ScBi2AlO6 [R3], +1% biaxial strain in the (0001) plane; PBE; lattice constant a 5.661 Å; lattice constant c 14.03 Å; density 7.499 g/cm³; mean distance to the nearest neighbour 2.040 Å; shortest distance from O to its first shell of neighbours 1.926 Å; longest distance from O to its first shell of neighbours 2.052 Å
Ca2NbWO6 [#83], at p = 8 GPa; LDA; density of states within about 0.2 eV of the Fermi level 0.276 states/eV per atom
ordered Mg0.5Cd0.5S0.625Se0.375 [#160]; PBEsol; computed band gap 1.05 eV
ordered Ba0.5Ca0.5SnO3 [#123]; MACE-MPA-0 (machine-learned potential); volume 14.0 Å³/atom
ZrSnSe4, sheet, +1.2% uniaxial strain in its plane, at right angles to a shortest lattice vector; PBEsol; work function 5.96 eV
GaScO3 [#148]; PBEsol; lattice constant a 5.165 Å; lattice constant c 13.82 Å; density 5.076 g/cm³; mean distance to the nearest neighbour 1.969 Å; shortest distance from Ga to its first shell of neighbours 1.951 Å; longest distance from Ga to its first shell of neighbours 2.083 Å
Al2NP [#160], -3% [1-100] uniaxial strain; PBE+D3; energy relative to the unstrained cell 5.884 meV/atom; uniaxial stress, positive in tension -4.231 GPa
Cs2SnBr4Cl2 [I4/mmm]; LDA (remark: doubtful); hole mass (harmonic mean over directions) 0.862 m_e
Sc5InN6 [Cmmm]; PBE (remark: doubtful); hole mass (harmonic mean over directions) 0.501 m_e
MoRu [#187], (0001) biaxial strain, ε = -1.2%; LDA; density of states within about 0.2 eV of the Fermi level 0.836 states/eV per atom; mean Fermi velocity 5.468 10⁵ m/s
WMo [Cmmm]; LAK; computed band gap 0.00 eV
CoNiCu2 [Pmm2]; r2SCAN; density of states within about 0.2 eV of the Fermi level 0.661 states/eV per atom; mean Fermi velocity 3.727 10⁵ m/s; spin polarisation near the Fermi level -48.51 %; largest spin moment on one atom 1.974 μB